Computed values

crystal, symmetry, theory, result
ZnAg2Tc, P4/nmm, r2SCAN, density 9.25 g/cm³; energy above competing phases 152 meV/atom; cohesive energy 3.27 eV/atom; states at Fermi level 0.40 per eV per atom
Ti2NbC2, R-3m, r2SCAN, density 5.67 g/cm³; energy above competing phases 62 meV/atom; cohesive energy 6.98 eV/atom; states at Fermi level 0.48 per eV per atom
Ga3Br5, C2/m, r2SCAN+rVV10, density 3.98 g/cm³; energy above competing phases 27 meV/atom; cohesive energy 2.82 eV/atom
FeGa2Sn, P42/mnm, r2SCAN, density 7.38 g/cm³; energy above competing phases 213 meV/atom; cohesive energy 3.27 eV/atom; states at Fermi level 0.25 per eV per atom